Compound  Symmetry  Method  Result
Mg₃Al₂  Cmmm  r²SCAN  real dielectric function ε1(633 nm) -29; absorptive part ε2 of the complex permittivity for 633 nm light 15
LaPd₆Au₅  Immm  r²SCAN  5d orbital population per La atom (occupied states) 2.2; occupied La 5d band center relative to the Fermi level -3.27 eV; 4f orbital population per La atom (occupied states) 0.3; occupied La 4f band center relative to the Fermi level -2.41 eV; 4d orbital population per Pd atom (occupied states) 9.4; occupied Pd 4d band center relative to the Fermi level -2.27 eV